Crystal & Space group & System & Method & Remark & Result & observed \\
\hline
Ge2BiSbTe5(010) & Cm, #8 & 6.1 Å thick layer & DFT-PBE & - & ionization potential (IP) 4.27 eV & - \\
BeCd3Zn2S6 & P3m1, #156 & neutral Zn-on-Cd antisite defect (ZnCd) (site 2 of 3), 36 atoms per supercell & DFT-r2SCAN & - & mean outward relaxation of the nearest neighbours around the defect -0.172 angstrom & - \\
face-centered cubic Hf(110) & - & 18.7 Å thick layer & rSCAN & doubtful: it includes the strain energy of another functional's geometry & surface formation energy 1.84 J m-2 & - \\
cubic K2PtBr6 & Fm-3m & (111) surface, 11.5 Å film & DFT-r2SCAN & - & E_vac − E_CBM 4.98 eV & - \\
diamond-cubic Ge & Fd-3m & (111) surface, 16.6 Å film, hydrogen-capped & PW91 & doubtful: the gap is so narrow that the bands may be crossed or inverted & theoretical E_g 0.14 eV & - \\
ordered Ba0.8Sr0.2(100) & I4/m, #87 & 16.2 Å thick layer & DFT-PBEsol & - & surface formation energy 0.39 J m-2 & - \\
pyrite-type AuSb2 & - & substitutional Si on the Sb site (SiSb), 1 out of 16 & DFT-r2SCAN & - & density of states within about 0.4 eV of the Fermi energy 0.392 states/eV per atom & - \\
fcc Pt & - & - & DFT-r2SCAN & doubtful: the average over energy may be far from the value at the Fermi level itself, and can even change the other way & density of states within about 0.4 eV of the Fermi energy 1.469 states/eV per atom & - \\
fcc Au(111) & - & 7.0 Å thick layer & DFT (LDA) & - & average nearest-neighbor distance ⟨d_NN⟩ 2.866 angstrom; extent of the slab's atomic coordinates along the surface normal 4.724 angstrom; closest atom–atom distance 2.866 angstrom & - \\
GaScAl2B2N6 & Cm, #8 & - & DFT-HSE06 & - & theoretical E_g 4.12 eV & - \\
ScInAl2N4 & Pm & - & DFT-PBE & - & heat of formation -1.00 eV/atom & - \\
TaNbN & Cm, #8 & substitutional C on the N site (CN) (site 2 of 2), with 11.1% carbon & DFT-r2SCAN & doubtful: the average over energy may be far from the value at the Fermi level itself, and can even change the other way & density of states within about 0.4 eV of the Fermi energy 0.342 states/eV per atom & - \\
ordered Ta0.5Nb1.5O5 & Pm, #6 & - & revPBE & doubtful: it includes the strain energy of another functional's geometry & heat of formation -2.59 eV/atom & - \\
ferroelectric LiTaO3 & R3c & (11-20) surface, 7.8 Å film & DFT-PBE & - & theoretical minimum direct band gap 3.060 eV & bulk LiTaO3 (R3c): smallest direct gap = 4.9 eV (298 K) \\
CoIr3 & Imm2, #44 & - & MACE-MPA-0 (machine-learned potential) & - & volume 13.7 Å3/atom & - \\
Hf2ZrSe6 & P-3m1 & P substituting for Se (site 2 of 3), 16.7% P & DFT-PBE & doubtful & net magnetic moment of the simulation cell (spin only) 0.000 μB; maximum local spin moment 0.000 μB & - \\